formula; symmetry; system; functional; refractive index n at 589 nm with electron-hole interaction; measured
HfZrSn2O8; C2; -; HSE06+BSE; 2.219; -
MgInCl3; Pm-3m; -; HSE06+BSE; 2.265; -
thortveitite-type In2Si2O7; -; uniaxially strained by +2% along [001]; HSE06+BSE; 1.888; -
RbBeCl3; Cmc2_1; -; HSE06+BSE; 1.754; -
GaSiO3; P-31m; -; HSE06+BSE; 1.845; -
ordered Ga0.125Al0.875N; Cmmm; (001) biaxial strain, ε = -2%; HSE06+BSE; 2.326; -
BaAcO2Br; I4mm; -; HSE06+BSE; 2.103; -
LuAlO3; R-3c; -; HSE06+BSE; 2.075; LuAlO3 (Pnma): refractive index 1.94 (298 K, Ce-activated)